Q: What does r2SCAN on r2SCAN+rVV10 geometries give for the reaction Si-O + NH3 → Si-NH2 + H-O of one molecule with one Si-O bond in regular-density glassy SiO2 (structure created by bond switching) (for one representative 1.62 Å Si–O bond, attacked Si coordinated by 4 O, leaving O by 2 Si, Si–O–Si angle 157°) (remark: the same calculation in r2SCAN+rVV10 missed its lab check on reaction energies; the glass is a bond-switching model)?
A: The overall reaction energy from the free gas molecule and guest-free glass to the product (negative if downhill) is 1.52 eV.

Q: What does DD-PBE0 on HSE06 geometries give for F on O's site in HfZrO4 (space group Pc) (polar orthorhombic phase, Hf and Zr in alternate (001) planes, charge 0, spin 1/2, on the O site with 1 Hf and 2 Zr at a mean 2.11 Å, about C1 symmetry, nucleus: Zr with 7 O at 2.07 to 2.22 Å, 3.33 Å from the atom with the most spin) (remark: hardly checked against measurements for such a metal; the orbital term is left out, and may be large; the isotropic part lacks core polarization)?
A: The ⁹¹Zr dipolar hyperfine term T (A∥ = a_iso + 2T) is -3.32 MHz.

Task: estimate the CCSD(T)//ωB97X-D3(BJ) result for F⁻ production by DEA to gas-phase IrHF with IrH as the neutral fragment (remark: not checked against measurements; a ground state's spin is unsure).
Answer: thermochemical threshold at 0 K 0.56 eV

Task: estimate the transition-state theory on optB88-vdW//r2SCAN+rVV10 result for MoO2Br2 adsorbed on a full inhibitor layer of butanethiol (bound by BuSH → C4H9S* + ½ H2; 5.6 per nm²), less one molecule per cell, on TiN (100), bare (surface cell area 1.78 nm², p = 10 Pa) (remark: not checked against measurements; it binds more strongly between the inhibitors; its electronic state is in doubt; rates may be too high at low temperature; the reference layer relaxed to a lower form; with estimated vibrations).
Answer: log10 of the equilibrium fractional coverage by the intact molecule at 400 °C, ignoring reactions -9.7

Task: estimate the harmonic transition-state theory on optB88-vdW//rev-vdW-DF2 result for *RuO3 → *RuO2 + *O on Ru(0001) predosed with nitrogen to 5.9 atoms nm⁻² (slab area 1.02 × 10⁻¹⁴ cm² per cell) (remark: the same calculation in rev-vdW-DF2 missed its lab check on clean surfaces' barriers; any barrier to entering the layer is left out).
Answer: common logarithm of the reaction probability per surface collision from the gas phase at 300 °C, layer blocking not included 0.0

Q: What does r²SCAN give for 4H-SiC (P63mc) doped with 3.8×10²⁰ cm⁻³ Al (0.781% of the Si sublattice) (periodically repeated neutral dopants, h site coordinated by 4 C, r2SCAN lattice constants of the pristine host, site symmetry 3m, no SOC) (remark: the same calculation in HSE06 missed its lab check; another form is close in energy, and other methods may prefer it)?
A: The free-hole optical mass m_opt is 1.24 m0 and the unscreened plasma frequency is 0.649 eV.

Task: estimate the HISS result for a C dangling bond (backed by three Si, a C adatom over a second-layer C) near the interface of nitrided SiO2 on the polar faces of 4H-SiC (0.4 Å into the amorphous SiO2 from interface 1, the Si face, (0001), of 4H-SiC against nitrided SiO2, Fermi level at the VBM of 4H-SiC, against H2 molecules) (remark: one site in one model; not checked against measurements).
Answer: defect formation energy with the hydrogen-passivated site as the starting structure, charge +1 -0.50 eV, defect formation energy with the hydrogen-passivated site as the starting structure, charge 0 2.40 eV and defect formation energy with the hydrogen-passivated site as the starting structure, charge -1 6.14 eV

Q: What does PBEsol give for the band of the Ge-O stretch of OH bonded to Ge (4 modes per cell) on Ge(100)-(2×1):H,OH (one of each per dimer, OH at the same end of every dimer in a row) (computational cell 1.3 nm² in area)?
A: The intensity-weighted band center in the harmonic approximation is 637 cm-1.

Task: estimate the r2SCAN-D4//ωB97X-D3(BJ) result for the ionizing electron–Ta(SH)2 collision in the gas phase that yields the Ta(SH) cation, a neutral SH fragment and 2 free electrons (remark: not checked against measurements; a ground state's spin is unsure).
Answer: thermochemical threshold at 0 K 11.07 eV

Task: estimate the PBEsol result for paired Mo and Si vacancies in pentamolybdenum trisilicide (Mo5Si3) (space group I4/mcm) (remark: the same calculation in r2SCAN missed its lab check on diffusion in compounds).
Answer: effective energy of formation of the defect at 300 °C, stoichiometric crystal 2.84 eV

Task: estimate the binary-encounter-Bethe (BEB) theory on Hartree-Fock orbitals with an ωB97M-V threshold result for gaseous TaEtCl4 (name: tetrachloro(ethyl)tantalum) (remark: not checked against measurements; Hartree-Fock's electronic state may differ from DFT's).
Answer: electron-impact ionization rate constant (Maxwellian EEDF, Te = 2 eV) 2.8e-16 m³/s, electron-impact ionization rate constant (Maxwellian EEDF, Te = 3 eV) 2.9e-15 m³/s, electron-impact ionization rate constant (Maxwellian EEDF, Te = 5 eV) 2.3e-14 m³/s and electron-impact ionization rate constant (Maxwellian EEDF, Te = 10 eV) 1.4e-13 m³/s

Q: What does r2SCAN+rVV10 give for SiH(NMe2)3 adsorbed on bare Ni(111) (molecular adsorption, coverage 1.20 nm⁻²) (remark: at best metastable, as a reacted form is lower in r2SCAN+rVV10)?
A: The slab deformation energy is 0.04 eV, the adsorbate contribution to the deformation energy is 0.22 eV, the interaction energy between the deformed adsorbate and the deformed surface is -1.63 eV and the nonlocal correlation contribution to the adsorption energy (dispersion) is -0.77 eV.

Q: What does ωB97M-V/SMD//B3LYP-D4 with no outer waters give for the aqueous conversion of [HfCl(H2O)7]³⁺ (dodecahedral, singlet) to [HfCl(H2O)8]³⁺ (capped square antiprismatic, singlet) (H₂O(l) used to balance the equation) (remark: not checked against measurements)?
A: The standard Gibbs free energy change at 25 °C is 25.8 kJ/mol.

Task: estimate the ωB97M-V//ωB97X-D3(BJ) result for the gas-phase reaction Si(CH3)2(N(CH3)2)2 + Si(OCH3)(OSiH3)3 → Si(CH3)2(N(CH3)2)(OSi(OSiH3)3) + N(CH3)3 (second reactant: a molecular model of a methoxy group; surface modeled: silica) (remark: not checked against measurements).
Answer: activation enthalpy at 298 K relative to the separated reactants on the singlet surface 258.7 kJ/mol

Task: estimate the r2SCAN+rVV10 result for wurtzite-structure ZnO with 50% of its cation sites occupied by Ca (zero pressure, one Zn24Ca24O48 SQS).
Answer: volume per cation 27.82 Å³, ratio of lattice constants c/a 1.371 and mean wurtzite internal parameter u 0.4370

Q: What does HISS give for a Si dangling bond (backed by two Si and one Ge, a model of the Pb1 centre) near the interface of SiO2 on biaxially strained Si0.75Ge0.25(001) (in-plane lattice constant of Si) (1.0 Å into the Si0.75Ge0.25 from interface 1, total charge 0, reaction: Si• + HF → Si-F + H) (remark: one path at one site in one model; an end point may not be fully relaxed; the path dips below its start; not checked against measurements)?
A: The energy difference between final and initial states, E_f − Ei is 0.62 eV.

Task: estimate the HSE06 (relaxed in HSE06) result for hydrogen interstitial defect in a-In-Ga-O, In/Ga = 2/1 (180-atom cell, configuration 1, Fermi energy at the conduction band edge, ½H2 reference) (remark: a learned potential made the glass; not checked against measurements).
Answer: minimum formation energy among the sites for charge +1 -1.27 eV, formation energy E_f at the most favorable site for charge -1, with the -1 state restricted to the hydride 1.09 eV and formation energy at the energetically preferred site for a hydroxyl beside a pair of trapped electrons, net charge -1 0.22 eV

Task: estimate the r2SCAN+rVV10 result for the 180° domain wall on the (10-10) plane in wurtzite Al0.083In0.917N (zigzag inversion domain boundary (IDB*), single random configuration of 216 sites) (remark: not checked against measurements).
Answer: σDW 242 mJ/m² and mean DW migration barrier, planar wall, per step 410 mJ/m²

Q: What does r2SCAN-D4//ωB97X-D3(BJ) give for O atom elimination from ZrOI upon gas-phase electron capture to leave the ZrI⁻ anion (remark: not checked against measurements)?
A: The thermochemical threshold at 0 K is 6.82 eV.

Task: estimate the HSE06 result for H interstitial near the SiO2–Si(110) interface (0.2 Å on the Si side of interface 1, coordinated by 1 Si at charge +1 and by 1 Si at charge -1) (remark: one site in one model; one charge is only metastable; this method missed its lab check).
Answer: (+1/0) charge transition level above the Si VBM 1.40 eV, trap level depth Ec − Et for the +1/0 transition, relative to Ec of silicon -0.28 eV, E(+1/0) − EV, with EV of amorphous SiO2 4.94 eV and (+1/0) charge transition level below the CBM of amorphous SiO2 2.54 eV

Task: estimate the r2SCAN+rVV10 result for the reaction GeH4(g) + Cl* → H* + GeH3Cl(g) (exchange with a surface group; the two bonds swap partners) at a surface Ge atom next to Si on Cl-terminated Si(001)-(2×1) (slab model with a 2.36 nm² lateral cell) (remark: not checked against measurements).
Answer: reactant adsorption energy (negative if bound) -0.14 eV, reaction energy with both reactants and products at infinite separation 0.02 eV, reaction energy from separated reactants to adsorbed products, before desorption 0.05 eV and desorption energy of the gaseous product -0.03 eV

Task: estimate the PBEsol result for S_i diffusion in monoclinic hafnium(IV) oxide (space group P21/c) (path: the lowest for long-range travel within one plane, charge +2) (remark: a rival form or path lies close; not checked against measurements).
Answer: lowest principal component of the activation elastic dipole tensor, transition state minus the orientation average of the ground state (positive if the crystal expands) -0.5 eV, middle eigenvalue of ΔP = P_saddle − ⟨P_ground state⟩, with ⟨ ⟩ the average over orientations (positive for lattice expansion) 9.2 eV and max. principal value of the migration dipole tensor, transition state minus orientational average of the ground state (> 0 for expansion) 21.9 eV

Task: estimate the B2GP-PLYP-D3(BJ)//ωB97X-D3(BJ) result for the gas-phase dissociative ionization e⁻ + SiFBrI → SiFBr + I⁺ + 2 e⁻ (remark: not checked against measurements).
Answer: thermochemical threshold at 0 K 11.64 eV

Task: estimate the r2SCAN+rVV10 result for polar orthorhombic (Pca21) ZrO2 with La on 3.12% of the cation sites and Ta on 3.12% of the cation sites (zero pressure, one Zr30LaTaO64 SQS).
Answer: mean BEC of La 4.36 e, mean BEC of Zr 5.38 e, mean BEC of Ta 6.30 e and mean BEC of O -2.69 e

Task: estimate the B2GP-PLYP-D3(BJ)//ωB97X-D3(BJ) result for the gas-phase dipolar dissociation Si2H5(NiPr2) + e⁻ → NiPr2⁺ (rearranged) + Si2H5⁻ + e⁻ (parent molecule: (diisopropylamino)disilane) (remark: not checked against measurements).
Answer: thermochemical threshold at 0 K 6.99 eV

Task: estimate the ωB97M-V//r2SCAN+rVV10 result for atomic H adsorbed on GaAs(110), with one OH on each top Ga and one H on each top As (coverage 0.74 per nm², reacted: OH2 (with OH from the surface, unbound)) (remark: not checked against measurements; the surface is metastable, as it has a lower form; other products may be lower).
Answer: adsorption energy of the reacted state relative to the gas-phase molecule (negative if exothermic) -1.45 eV

Task: estimate the r2SCAN+rVV10 result for ZrO2:C (Pca2₁, C on 3.12% of cation sites) (zero pressure, one Zr31CO64 SQS) (remark: not checked against measurements).
Answer: mean optical dielectric constant 4.97

Task: estimate the PBEsol result for the P21/c monoclinic phase of HfO2 with Al dopants on 3.12% of cation sites and Nb co-dopants on 3.12% (zero pressure, one Hf30AlNbO64 SQS) (remark: not checked against measurements).
Answer: mean optical dielectric constant 4.99

Q: What does rev-vdW-DF2 give for the (131) face of zirconium disilicide (ZrSi2) (space group Cmcm) (outer planes as cut: Zr/Si/Si/Zr at depths of 0.0/0.1/1.9/2.0 Å, axes: 3.7 × 14.8 × 3.7 Å) (remark: not checked against measurements)?
A: The E_surf (at mid-range chemical potentials) is 2.4 J m⁻², the E_surf (Si-poor limit) is 2.4 J m⁻² and the E_surf (Si-rich limit) is 2.4 J m⁻².

Q: What does r2SCAN+rVV10 give for a shorted capacitor of polar (Pca21) Hf0.5Zr0.5O2 (111) between Rh(111) electrodes (6 cation planes thick, ordered alloy, fcc Rh strained to fit the film, abrupt single-domain model, polarization counted from cubic fluorite, polarized from bottom to top, with one O vacancy just above cation plane 5 from the bottom (by its place in the cubic fluorite), on a site that is fourfold in the bulk, one per 45 Å², neutral cell, planes counted from the interface that the polarization points away from) (remark: not checked against measurements)?
A: The layer-averaged cation Bader charge (cation layer 1) is 2.59 e, the layer-averaged cation Bader charge (cation layer 2) is 2.67 e, the layer-averaged cation Bader charge (cation layer 3) is 2.67 e, the layer-averaged cation Bader charge (cation layer 4) is 2.67 e, the layer-averaged cation Bader charge (cation layer 5) is 2.64 e and the layer-averaged cation Bader charge (cation layer 6) is 2.43 e.

Task: estimate the HSE06 result for F on O's site next to interstitial H in ZrSiO4 (space group I41/amd) (in its lowest form at each charge) (remark: the supercell may bias an open shell's anisotropy; not checked against measurements).
Answer: change in defect formation energy at -1.5% volumetric strain under hydrostatic deformation, charge state -1, Fermi level at the VBM 128 meV, change in defect formation energy at +1.5% volumetric strain under hydrostatic deformation, charge state -1, Fermi level at the VBM -140 meV, change in defect formation energy at -2% biaxial strain in the (001) plane for charge state -1, with the Fermi level at the VBM 142 meV, change in defect formation energy at +2% biaxial strain in the (001) plane for charge state -1, with the Fermi level at the VBM -187 meV, strain-induced shift in formation energy for the lowest-energy defect orientation, uniaxial stress along [100], -1% strain, q = -1, EF = E_VBM 27 meV and strain-induced shift in formation energy for the lowest-energy defect orientation, uniaxial stress along [100], +1% strain, q = -1, EF = E_VBM -50 meV

Task: estimate the rev-vdW-DF2 result for the elementary step CH_ads → C_ads + H_ads at the Si-terminated NbSi2(10-12) surface (remark: this method missed its lab check).
Answer: transition-state energy relative to the adsorbed reactant 1.52 eV